near-interfacial O_i defect in an a-Al₂O₃/a-In₃GaZn₂O₈ stack, interface 1, 2.3 Å deep in a-Al₂O₃, charge +2 bonded to 2 O, charge -2 bonded to 1 Al + 1 In + 1 Zn | HSE06 (remark: one site in one model; a metastable level; its depth differs with its charge; this method missed its lab check) | Fermi level above the amorphous In₃GaZn₂O₈ VBM at which charge states -1 and -2 have equal formation energy 1.85 eV | EC − Et (-1/-2, a-In₃GaZn₂O₈) 0.42 eV | Fermi level above the amorphous Al₂O₃ VBM at which charge states -1 and -2 have equal formation energy 1.67 eV | EC − Et (-1/-2, a-Al₂O₃) 3.76 eV
near-interface N_O in an a-HfO₂/a-In₃GaZn₂O₈ stack, layer: amorphous In₃GaZn₂O₈, distance from interface 1: 2.6 Å, bonded atoms: 3 In + 1 Zn | HISS (remark: one site in one model; a metastable level in HSE06; the glass itself may hold the carrier; includes a wider rearrangement of the stack; the same calculation in HSE06 missed its lab check) | Fermi level above the amorphous In₃GaZn₂O₈ VBM at which charge states +1 and 0 have equal formation energy 2.38 eV